{"compound": "RhF3", "space_group": "R-3c", "system": "neutral Rh vacancy, 32-atom cell", "method": "PBEsol", "total spin moment ms of the cell [μ_B]": 3, "maximum local spin moment [μ_B]": 0.452}
{"compound": "InGaAlSb3", "space_group": "Imm2", "system": "neutral Sb self-interstitial (Sb_i), 30-atom supercell", "method": "PBE", "remark": "doubtful", "total spin moment ms of the cell [μ_B]": 0.246, "maximum local spin moment [μ_B]": 0.056}
{"compound": "PbSnSTe", "space_group": "R3m", "system": "neutral missing Te atom (v_Te), 28-atom supercell", "method": "PBEsol", "remark": "doubtful", "total spin moment ms of the cell [μ_B]": 0.350, "maximum local spin moment [μ_B]": 0.041}
{"compound": "boron nitride", "space_group": "P-6m2", "system": "N-site Si (Si_N) (site 1 of 2), substitution level 1/24", "method": "r2SCAN+rVV10", "total spin moment ms of the cell [μ_B]": 1, "maximum local spin moment [μ_B]": 0.135}
{"compound": "Ge3Si11", "space_group": "Cm", "system": "neutral missing Ge atom (v_Ge) (site 3 of 3), 56-atom supercell", "method": "LAK", "total spin moment ms of the cell [μ_B]": 0.000, "maximum local spin moment [μ_B]": 0.000}
{"compound": "ordered Sn0.5Ge1.5SiN4", "space_group": "Pm", "system": "neutral missing Ge atom (v_Ge) (site 2 of 3), 28-atom supercell", "method": "PBEsol", "remark": "doubtful: the moment doesn't fit the electron count, so bands are partly filled on this k-mesh", "total spin moment ms of the cell [μ_B]": 2.389, "maximum local spin moment [μ_B]": 0.477}
{"compound": "W2SSe3", "space_group": "P-3m1", "system": "P substituting for S, 25% P", "method": "PBE", "remark": "doubtful", "total spin moment ms of the cell [μ_B]": 0.094, "maximum local spin moment [μ_B]": 0.056}
{"compound": "bismuth orthoarsenate", "space_group": "P21/c", "system": "neutral interstitial H atom (H_i), 24-atom supercell", "method": "r2SCAN", "total spin moment ms of the cell [μ_B]": 1, "maximum local spin moment [μ_B]": 0.235}
{"compound": "ordered CoSi0.25Ge0.75", "space_group": "R3", "system": "Co-site Zn (Zn_Co) (next to 6 Co, 6 Ge and 1 Si), biaxial ε∥ = +1% in (0001) ({111} in cubic indices), 6.25% Zn", "method": "PBE", "remark": "doubtful: the moment doesn't fit the electron count, so bands are partly filled on this k-mesh", "total spin moment ms of the cell [μ_B]": 0.833, "maximum local spin moment [μ_B]": 0.083}
{"compound": "AlBN2", "system": "N-site O (O_N) (next to 2 B) in a sheet, substitution level 1/16", "method": "PBE", "remark": "doubtful", "total spin moment ms of the cell [μ_B]": 0.500, "maximum local spin moment [μ_B]": 0.014}
{"compound": "rhombohedral C3S", "space_group": "R3m", "system": "neutral missing Ca atom (v_Ca) (site 1 of 3), 27-atom supercell", "method": "PBE+rVV10L", "total spin moment ms of the cell [μ_B]": 1.997, "maximum local spin moment [μ_B]": 0.442}
{"compound": "ScAl3O6", "space_group": "P-3m1", "system": "neutral missing Sc atom (v_Sc), 40-atom supercell", "method": "PBEsol", "total spin moment ms of the cell [μ_B]": 2.999, "maximum local spin moment [μ_B]": 0.323}
{"compound": "Mg5ZnO6", "space_group": "C2/m", "system": "Mg-site Cu (Cu_Mg) (site 2 of 3), 10% Cu-doped", "method": "LDA", "total spin moment ms of the cell [μ_B]": 1, "maximum local spin moment [μ_B]": 0.562}
{"compound": "CsCaH3", "space_group": "R-3m", "system": "neutral H vacancy, under -1% of biaxial strain in the (111) plane (on the ordered crystal's own axes), 45-atom cell", "method": "PBE", "total spin moment ms of the cell [μ_B]": 0.999, "maximum local spin moment [μ_B]": 0.051}
{"compound": "ordered Ga0.75Al0.25P0.5As0.5", "space_group": "P3m1", "system": "neutral missing Ga atom (v_Ga) (site 3 of 3), 32-atom supercell", "method": "PBE+D3", "remark": "doubtful: the moment doesn't fit the electron count, so bands are partly filled on this k-mesh", "total spin moment ms of the cell [μ_B]": 0.648, "maximum local spin moment [μ_B]": 0.145}
{"compound": "ordered Al0.5In0.5GaO3", "space_group": "R3", "system": "Al-site Hg (Hg_Al), substitution level 1/4", "method": "r2SCAN", "total spin moment ms of the cell [μ_B]": 1, "maximum local spin moment [μ_B]": 0.189}
{"compound": "ordered ZrS1.5Se0.5", "space_group": "P3m1", "system": "neutral missing S atom (v_S) (site 2 of 3), 24-atom supercell", "method": "LDA", "remark": "doubtful: the moment doesn't fit the electron count, so bands are partly filled on this k-mesh", "total spin moment ms of the cell [μ_B]": 1.664, "maximum local spin moment [μ_B]": 0.454}
{"compound": "Al3As2Sb", "space_group": "I-4m2", "system": "neutral Al antisite on the Sb site (Al_Sb), 30-atom supercell", "method": "r2SCAN", "total spin moment ms of the cell [μ_B]": 1.998, "maximum local spin moment [μ_B]": 0.163}
{"compound": "2H-tungsten(IV) selenide", "system": "Se-site Bi (Bi_Se), substitution level 1/16", "method": "PBE", "remark": "doubtful", "total spin moment ms of the cell [μ_B]": 0.060, "maximum local spin moment [μ_B]": 0.006}
{"compound": "B5NP4", "space_group": "Cm", "system": "neutral missing P atom (v_P) (site 1 of 4), 30-atom supercell", "method": "PBE+D3(BJ)", "remark": "doubtful", "total spin moment ms of the cell [μ_B]": 0.342, "maximum local spin moment [μ_B]": 0.108}
{"compound": "gamma-magnesium orthogermanate", "system": "neutral missing Mg atom (v_Mg), 28-atom supercell", "method": "BLYP+D3", "total spin moment ms of the cell [μ_B]": 2, "maximum local spin moment [μ_B]": 0.338}
{"compound": "HfSn3O8", "space_group": "C222", "system": "N substituting for O (site 3 of 3), 4.17% N", "method": "r2SCAN", "total spin moment ms of the cell [μ_B]": 1, "maximum local spin moment [μ_B]": 0.626}
{"compound": "WMo2S6", "space_group": "Cm", "system": "Bi substituting for Mo (site 2 of 2), 1 in 6", "method": "LDA", "remark": "doubtful", "total spin moment ms of the cell [μ_B]": 0.000, "maximum local spin moment [μ_B]": 0.000}
{"compound": "ordered Ga0.5Al0.5BN2", "space_group": "Amm2", "system": "neutral missing N atom (v_N) (next to 2 B), 32-atom supercell", "method": "r2SCAN+rVV10", "total spin moment ms of the cell [μ_B]": 1, "maximum local spin moment [μ_B]": 0.171}